Within MS2, Sr2Ta2O7 (C2/m) (remark: doubtful: it includes the strain energy of another functional's geometry) is found to have a formation energy from the elements of -3.10 eV per atom.
NbRh5 (Cmmm) was studied in r2SCAN-L (remark: doubtful: it includes the strain energy of another functional's geometry), where its formation energy from the elements equals -0.34 eV per atom.
Al6GaN8Sc (#156) was studied in DFT (PBEsol), where its calculated min. direct gap equals 3.025 eV.
Cl3HgK (#221) was studied in SevenNet-l3i5 (machine-learned potential), where its polycrystalline longitudinal sound velocity equals 3.249 km s⁻¹, its transverse wave speed cT in a polycrystalline solid equals 1.568 km s⁻¹ and its Debye temperature ΘD from the average sound velocity equals 168.0 K.
Within DFT (r2SCAN), Ba3SSi (#74) is found to have a transverse wave speed cT in a polycrystalline solid of 1.654 km s⁻¹ and a Debye temperature ΘD from the average sound velocity of 160.8 K.
Within r2SCAN+rVV10, SnTe6VZr (#8) is found to have a mean distance d_avg of the 6 nearest atoms from the Sn site of 2.958 Å.
GeSnV (#151) was studied in PET-OMat-S (machine-learned potential), where its lowest q = 0 optical phonon frequency ν_opt (minus sign if imaginary) equals 83.17 cm-1.
Within DFT (r2SCAN), a free-standing 2D crystal of HfSn2Te6 is found to have a formation energy from the elements of -0.37 eV per atom.
Cd3Mg3S4Se2 (#12) was studied in DFT (r2SCAN), where its average volume per atom equals 19.9 Å3/atom.
Ge2Si5 (R3m) was studied in DFT (PBEsol), where its a-axis length equals 3.886 Å, its lattice constant c equals 66.59 Å, its density equals 3.268 g/cm3 and its mean nearest-neighbour (NN) spacing equals 2.365 Å.
Within DFT (r2SCAN), Mo3Nb4Ru2 (#164) is found to have a density of 9.823 g/cm3, a mean nearest-neighbour (NN) spacing of 2.744 Å, an a-axis length of 4.500 Å, a lattice constant c of 8.307 Å and a mean distance d_avg of the 8 nearest atoms from the Ru site of 2.754 Å.
Within EV93, Fe6GaGe (#187) ((0001)-plane biaxial strain: -3%) is found to have an average DOS within approximately ±0.2 eV of the Fermi level of 0.568 states/eV per atom, a spin polarisation near the Fermi level of -33.42 % and a maximum local spin moment of 2.286 μB.
Within hybrid DFT (HSE06), Ba2Ir2Al7Cd (P2/m) is found to have an average volume per atom of 22.1 Å3/atom.
Within SevenNet-l3i5 (machine-learned potential), Nb2FeCo2 (Immm) (remark: without LO-TO splitting) is found to have a highest-frequency Γ mode without LO–TO splitting of 339 cm-1.
S5SeTeZn7 (#160) ([0001] axis strained by +1.5%, remaining dimensions unchanged) was studied in Stillinger-Weber (force field), where its total energy per atom referenced to zero strain equals 1.873 meV per atom and its uniaxial stress σ (positive in tension) equals 1.767 GPa.
C6H12CuN2O8 (#2) was studied in EV93, where its net magnetic moment μ equals 0.03 μB per atom.
Within r2SCAN+rVV10, PbS2Se2W (#156) (lattice fixed to that of WSnS2Se2) is found to have an average DOS within approximately ±0.2 eV of the Fermi level of 0.302 states/eV per atom.
AuBi3CoCu (#164) ((11-20)-plane biaxial strain: -2.4%) was studied in HLE17, where its average DOS within approximately ±0.4 eV of the Fermi level equals 0.609 states/eV per atom.
Ag2F12Mg (#115) was studied in r2SCAN+D3(BJ), where its hole effective mass mh* harmonically averaged over directions equals 4.352 m_e.
Within PBEsol+DMFT, Ni3N (P6322) is found to have a maximum dynamically screened moment of a d shell in the paramagnetic state of 0.095 μB, a largest instantaneous d-shell magnetic moment of 1.072 μB and an effective mass enhancement of 1.536.
GeO4Si3Sr12 (#6) (uniaxial strain ε = -3% along [001]) was studied in CAM-B3LYP, where its calculated min. direct gap equals 3.038 eV.
Within sX-LDA, C12H8O4S4 (#20) ((001)-plane biaxial strain: -2.4%) is found to have a calculated VBM–CBM gap of 1.90 eV.
Al4As4SZn (#160) was studied in DFT (r2SCAN), where its effective mass of electrons equals 0.34 m_e.
Ag4SSe3Te4Y4 (#6) was studied in MN12-SX, where its calculated min. direct gap equals 2.412 eV.